Q: What does DFT-PBEsol give for Ta5Mn4Fe (P4/mmm) (at 16 GPa)?
A: The N(E) within ~0.2 eV of E_F is 0.375 states/eV per atom, the spin polarisation near the Fermi level is 37.36 % and the maximum spin magnetic moment on a single atom is 0.720 μ_B.

Q: What does DFT (r2SCAN) give for Ta6AlGaP (P-6) (on the lattice of Zr6AlGaP)?
A: The N(E) within ~0.2 eV of E_F is 0.595 states/eV per atom.